LAK gives full-Heusler Co2FeIn an average electron speed at the Fermi level of 3.867 10⁵ m/s and a max. atomic spin moment m_s of 3.070 μB.

PBEsol+U gives GdYBi2 (No. 166) (lattice parameters set to GdYSb2 values) an average electron speed at the Fermi level of 7.257 10⁵ m/s and a max. atomic spin moment m_s of 7.083 μB.

SCAN predicts that NbAg (No. 65) (lattice parameters set to MoAg values) (remark: doubtful) has an average electron speed at the Fermi level of 6.171 10⁵ m/s.

PBE+D3(BJ) gives LuIn3 (No. 221) an average electron speed at the Fermi level of 7.905 10⁵ m/s.

DFT-PBE gives tantalum nitride (No. 194) (remark: doubtful) an average electron speed at the Fermi level of 4.949 10⁵ m/s.

PW91 predicts that Hf2AgCd (No. 99) (biaxially strained by +3% in the (001) plane) has an average electron speed at the Fermi level of 5.281 10⁵ m/s, a strain energy per atom of 9.641 meV atom⁻¹ and an average in-plane normal stress (+ tensile, − compressive) of 2.506 GPa.

DFT (LDA) gives CdSnTe2 (No. 99) (remark: doubtful) an average electron speed at the Fermi level of 4.575 10⁵ m/s.

DFT-PBEsol gives In2Cd (No. 139) (remark: doubtful) an average electron speed at the Fermi level of 12.70 10⁵ m/s.

DFT-PBEsol predicts that RuCu3 (Cmmm) (on the lattice of CoCu3) has an average electron speed at the Fermi level of 5.077 10⁵ m/s.

RPBE gives Ag2Pb (No. 225) an average electron speed at the Fermi level of 10.46 10⁵ m/s.

DFT-PBEsol predicts that Mo2CoNi (No. 47) (lattice parameters set to Fe2CoNi values) (remark: doubtful) has an average electron speed at the Fermi level of 3.856 10⁵ m/s.

DFT-PBE predicts that tungsten mononitride (No. 186) (remark: doubtful) has an average electron speed at the Fermi level of 4.007 10⁵ m/s.